Computed values

polar orthorhombic (Pca21) HfO2 with Er on 6.25% of the cation sites and compensating vacancies on 1.56% of the O sites, (001) epitaxial film, biaxial strain of +2%, alloy modelled by one Hf30Er2O63 SQS, spatially uniform switching by oxygen transit through the metal planes, via Pbcm | HSE06 on r²SCAN+rVV10 geometries (remark: 4f levels left out) | calculated band gap (at the transition state): 4.64 eV
reaction RuCl2(CO)3* → RuCl2(CO)2* + CO* on Ru/Si-terminated CsCl-type RuSi(110) precovered with 16.5 Ru per nm², in-plane cell area 0.97 nm² | harmonic transition-state theory on optB88-vdW//rev-vdW-DF2 (remark: the same calculation in rev-vdW-DF2 missed its lab check on clean surfaces' barriers; the surface itself rearranges; the program warned about an electronic state; may be too fast, as any rise to the separated fragments isn't counted) | log10 of the reaction probability per collision from the gas (300 °C): 0.0
free-standing (011) slab of monoclinic (P21/c) Hf0.5Zr0.5O2 with 8 cation layers, layered Hf/Zr ordering, 3 adsorbed HF per face, 38 Å² surface cell | one-shot HSE06 on r²SCAN+rVV10 orbitals and geometries (remark: not checked against measurements; sensitive to the arrangement of H; the k-mesh can miss a band edge) | ionisation energy (face with the higher vacuum level): 8.67 eV | ionisation energy (face with the lower vacuum level): 8.61 eV | electron affinity (face with the higher vacuum level): 2.99 eV | electron affinity (face with the lower vacuum level): 2.93 eV | calculated band gap (counting any surface states): 5.68 eV
amorphous WO3, one H2 molecule, at one cell's lowest site, centred 2.74 Å from the nearest atom of the undisturbed glass, closest contact H to O 2.68 Å | PBE0-D3(BJ) on r²SCAN+rVV10 geometries (remark: not checked against measurements; a learned potential made the glass; its cells are open ones, with large voids) | solution energy (from the free gas, negative if bound): -0.19 eV